{"compound": "ordered Ga0.25Al0.75N", "space_group": "P-43m, no. 215", "system": "temperature: 300", "method": "r2SCAN", "maximum directional lattice thermal conductivity at 300 K from the Boltzmann transport equation with r2SCAN [W/(m·K)]": 123.26, "average LTC at 300 K excluding isotope scattering, from r2SCAN Boltzmann transport calculations [W/(m·K)]": 129.08, "proportion of heat-carrying phonon scattering due to four-phonon interactions in an r2SCAN BTE calculation at 300 K [%]": 1.6, "mean free path above which phonons carry half of the heat at 300 K (Boltzmann transport, r²SCAN) [nm]": 244.8, "lattice thermal conductivity κa at 300 K from r2SCAN BTE calculations [W/(m·K)]": 123.26, "lattice contribution to the thermal conductivity along b at 300 K (Boltzmann transport, r2SCAN meta-GGA) [W/(m·K)]": 123.26}
{"compound": "Zr2TiGeO8", "space_group": "I-42m, no. 121", "method": "r2SCAN", "static εr": 28.4}
{"compound": "CaGe3Se4", "space_group": "R3m, no. 160", "method": "B3LYP", "electronic part of the relative permittivity (εel)": 10.50, "frequency of the softest optical mode at the Brillouin-zone center [1/cm]": 61, "highest zone-centre phonon wavenumber with the longitudinal-optical (LO) correction [1/cm]": 217}
{"compound": "LiSrBi", "space_group": "Pnma, no. 62", "method": "optB88-vdW", "V/N [A^3/atom]": 28.7}